{"formula": "reactant complex of the gas-phase protolysis Ir(acac)(CO)2 + CH3CH(CH3)OH → Ir(CH3CH(CH3)O)(CO)2 + Hacac", "case": "singlet; Hacac: acetylacetone (enol), acac: acetylacetonate", "xc": "ωB97X-D3(BJ)", "Ir-O distance (bond that the reaction breaks) [Å]": 2.04, "Ir-O Mayer bond order (bond that the reaction breaks)": 0.93, "H-O distance (bond that the reaction breaks) [Å]": 0.97, "H-O Mayer bond order (bond that the reaction breaks)": 0.96, "Ir-O distance (bond that the reaction forms) [Å]": 4.09, "Ir-O Mayer bond order (bond that the reaction forms)": 0.00}